{"compound": "cubic AsHTi", "space_group": "F-43m", "method": "rVV10", "cell volume per atom [Å³ per atom]": 16.1}
{"compound": "tetragonal AgInTaZn", "space_group": "P4mm", "method": "HISS", "softest optical mode frequency at q = 0 (negative if unstable) [cm⁻¹]": 80.28}
{"compound": "tetragonal NiPtTiZn", "space_group": "I-4m2", "system": "-2.25% uniaxial strain along [100]", "method": "HSE06", "remark": "doubtful: the average over energy may be far from the value at the Fermi level itself, and can even change the other way", "D(E) averaged from about 0.2 eV below to about 0.2 eV above E_F [states/eV per atom]": 0.116}
{"compound": "orthorhombic Ba3OSi", "space_group": "Imma", "method": "HSE06", "computed minimum direct band gap [eV]": 0.353, "harmonic average of the effective mass of holes over crystal directions [mₑ]": 0.211}
{"compound": "LaZrAu2Ge2", "space_group": "P-3m1", "method": "HSE06", "computed electronic band gap [eV]": 0.00}
{"compound": "Pb3HgS4", "space_group": "P4/mmm", "method": "HISS", "elastic stiffness constant C44 [GPa]": 19.77, "Poisson's ratio (Voigt–Reuss–Hill average)": 0.280, "longitudinal wave speed c_L in a polycrystal [km s⁻¹]": 3.515, "polycrystalline shear wave velocity [km s⁻¹]": 1.943, "Debye temperature Θ_D from the average sound velocity [K]": 220.0}
{"compound": "trigonal CuInS2 (copper indium sulfide)", "space_group": "P3m1", "measured": "CuInS2 (roquesite, I-42d): density 4.8 g/cm³", "method": "PBEsol", "ρ [g/cm³]": 5.326, "mean nearest-neighbour (NN) spacing [Å]": 2.327, "length of lattice vector a [Å]": 3.752, "cell parameter along the c axis [Å]": 6.203, "average of the 4 shortest interatomic distances from the Cu site [Å]": 2.323}
{"compound": "monoclinic Cd2Nb2S7", "space_group": "C2/m", "method": "PBEsol", "bulk modulus B [GPa]": 27}
{"compound": "tetragonal lead titanate", "space_group": "P4mm", "system": "+2% biaxial strain in the (110) plane, other dimensions held", "method": "HLE17", "computed electronic band gap [eV]": 2.00}
{"compound": "tetragonal AgCuIn2S4", "space_group": "I-42m", "method": "r²SCAN", "Debye temperature Θ_D from the average sound velocity [K]": 246.4}
{"compound": "hexagonal Ag3Ni2Zr", "space_group": "P6/mmm", "method": "HSE06", "computed electronic band gap [eV]": 0.00}
{"compound": "tetragonal CaMgTe2", "space_group": "P4/mmm", "method": "r²SCAN", "softest optical mode frequency at q = 0 (negative if unstable) [cm⁻¹]": 48.74}
{"compound": "orthorhombic MoSi6Zr2", "space_group": "C222", "method": "PBEsol+DMFT", "largest long-lived d-shell local moment in the paramagnetic state [μ_B]": 0.048, "instantaneous d-shell moment (maximum over sites) [μ_B]": 1.730, "effective mass enhancement": 1.028}
{"compound": "trigonal AsBaHZn", "space_group": "P3m1", "method": "r²SCAN", "enthalpy of formation [eV atom⁻¹]": -0.87}
{"compound": "BaScTe3", "space_group": "C2/m", "method": "PBEsol", "length of lattice vector a [Å]": 14.54, "unit-cell edge length b [Å]": 6.001, "cell parameter along the c axis [Å]": 8.378, "ρ [g/cm³]": 5.332, "mean nearest-neighbour (NN) spacing [Å]": 2.910, "β (conventional cell) [deg]": 105.7}
{"compound": "monoclinic MgCN2 (magnesium cyanamide)", "space_group": "C2/m", "method": "PET-OMAD-S (machine-learned potential)", "cell volume per atom [Å³ per atom]": 10.8}
{"compound": "monoclinic HfN2O4Y2Zr", "space_group": "C2", "system": "on the lattice of La2HfZrN2O4", "method": "r²SCAN", "mean nearest-neighbour (NN) spacing [Å]": 2.191, "average of the 5 shortest interatomic distances from the Y site [Å]": 2.384}
{"compound": "Tl2ZrBr5I", "space_group": "I4mm", "method": "r²SCAN", "cell volume per atom [Å³ per atom]": 35.6}
{"compound": "rhombohedral ordered MgS0.8Te0.2", "space_group": "R3m", "method": "PBEsol", "cell volume per atom [Å³ per atom]": 24.4}
{"compound": "cubic MnNi4Pd", "space_group": "F-43m", "method": "r²SCAN", "remark": "doubtful", "softest optical mode frequency at q = 0 (negative if unstable) [cm⁻¹]": 58.95}
{"compound": "zircon (ZrSiO4)", "system": "+4.5% biaxial strain in the (110) plane", "measured": "unstrained ZrSiO4 (zircon, I41/amd): electronic permittivity 3.84 (above 10^12 Hz), refractive index 1.94 (at 589 nm, mean over optical directions)", "method": "r²SCAN", "softest optical mode frequency at q = 0 (negative if unstable) [cm⁻¹]": 161.8, "average high-frequency dielectric constant": 3.973, "directionally averaged long-wavelength refractive index": 1.993}
{"compound": "CaCdAsCl", "space_group": "R-3m", "method": "HSE06+D3(BJ)", "enthalpy of formation [eV atom⁻¹]": -1.44}
{"compound": "trigonal AlAs3Sb2", "space_group": "P-3m1", "method": "HSE06", "computed electronic band gap [eV]": 0.00}
{"compound": "trigonal MgS6Zn5", "space_group": "P3m1", "method": "HSE06", "computed minimum direct band gap [eV]": 3.507}
{"compound": "tetragonal AuNb7", "space_group": "P4/mmm", "method": "LDA (VWN)", "D(E) averaged from about 0.2 eV below to about 0.2 eV above E_F [states/eV per atom]": 0.911}
{"compound": "tetragonal Ag2AlGaS4", "space_group": "I-4", "method": "r²SCAN", "cell volume per atom [Å³ per atom]": 21.4}
{"compound": "VSn2S5Se", "space_group": "P3m1", "method": "HSE06+D3(BJ)", "remark": "doubtful", "computed electronic band gap [eV]": 0.42}
{"compound": "monoclinic CdMgSe3TeZn2", "space_group": "Cm", "system": "+0.75% shear strain between [010] and [001]", "method": "DD-r²SCANH", "computed electronic band gap [eV]": 2.63}
{"compound": "orthorhombic CNRuW", "space_group": "Amm2", "method": "PBEsol+DMFT", "largest long-lived d-shell local moment in the paramagnetic state [μ_B]": 0.143, "instantaneous d-shell moment (maximum over sites) [μ_B]": 1.615, "effective mass enhancement": 1.137}
{"compound": "tetragonal CuKLi4O2Se", "space_group": "P4/mmm", "method": "vdW-DF3-opt1", "harmonic average of the effective mass of holes over crystal directions [mₑ]": 0.604}
{"compound": "hexagonal BPd3", "space_group": "P6_322", "method": "LDA (VWN)", "D(E) averaged from about 0.2 eV below to about 0.2 eV above E_F [states/eV per atom]": 0.350}
{"compound": "rhombohedral Al3FeYZr", "space_group": "R3m", "method": "r²SCAN", "remark": "without LO-TO splitting", "highest Γ-point phonon frequency [cm⁻¹]": 416}